{"formula": "ZnGe2P2", "sg": "C2", "xc": "r²SCAN+rVV10", "heat of formation [eV per atom]": -0.21}
{"formula": "CaSi2Sb", "sg": "No. 4", "xc": "r2SCAN meta-GGA", "heat of formation [eV per atom]": -0.48}